Computed values

zincblende silicon carbide, lanthanum replacing silicon, -1 charge state, excluding phonon scattering by free carriers
functional: PBEsol (partly with r2SCAN force constants) + T-matrix and Boltzmann transport
remark: the same calculation in r2SCAN missed its lab check on dopants that give free carriers; the defect's scattering is probably a little low; may not be converged in the phonon mesh; from a small supercell, whose images affect the defect strongly
lattice thermal conductivity at 300 K for a defect concentration of 1 × 10¹⁷ cm⁻³: 479 W/(m K)
κ_ph (T = 300 K, n_def = 1 × 10¹⁸ cm⁻³): 455 W/(m K)
lattice thermal conductivity at 300 K for a defect concentration of 1 × 10¹⁹ cm⁻³: 352 W/(m K)
lattice thermal conductivity at 300 K for a defect concentration of 1 × 10²⁰ cm⁻³: 158 W/(m K)